First-principles data

DFT (r2SCAN) predicts that Zn3ScGaO6 (R3m) has an atomic volume of 11.5 A^3/atom.